- interstitial O near a-SiO2 on a-InGaZnO4, model 2, 1.9 Å into the amorphous SiO2 from interface 2, bonded to 1 O at charge +1, bonded to 1 In + 1 Si at charge -2: DFT (r2SCAN) (remark: one site in one model; a metastable level in HSE06; includes a wider rearrangement of the stack; the defect moves or rebonds away from this site; not converged with the cell's size; the same calculation in HSE06 missed its lab check) transition level above valence band of amorphous InGaZnO4 (0/-1) 1.10 eV, transition level above valence band of amorphous InGaZnO4 (-1/-2) 0.35 eV